Computed values

crystal, symmetry, system, method, remark, result
Pd₈PtFeMn₂, Cm, -, PBEsol, -, volume 14.2 Å³ per atom
Sc₃SiC, Pm3̄m, "In dopant on a Si site, substitution level 1/7", PET-OMat-S (machine-learned potential), -, energy of substitution -0.04 eV
Rb2PdH4, I4/mmm, "(100) surface, 6.0 Å film", PBEsol+DMFT, -, max. long-lived d moment (PM state) 0.000 μB; maximum instantaneous local moment of a d shell 0.656 μB
Pt₂Hf₂S₃Se₅, Cm, "nanosheet, 1-layer slab", rVV10, doubtful, IP 5.64 eV